compound & symmetry & case & theory & N(E) within ~0.4 eV of E$_{F}$ [states/eV per atom] \\
\hline
SnSi4C3Ge2 & Cm & B substituting for Si (site 4 of 4), 1 in 12 & GFN1-xTB (tight binding) & 0.101 \\
PbRu$_{3}$O$_{8}$ & Cmmm, No. 65 & neutral vacant O site (Va$_\text{O}$) (next to 1 O, 1 Pb and 2 Ru), 24-atom cell & PBE & 0.677 \\